Simulation summary

formula; space group; theory; result
Zr2Co2Sn; P4/mbm; PET-OMat-S (machine-learned potential); minimum optical phonon frequency ω_min at the Γ point (imaginary modes negative) 94.51 1/cm
Tc2P3; C2/m; DFT (PBEsol); electronic density of states near the Fermi level (within about 0.2 eV) 0.288 states/eV per atom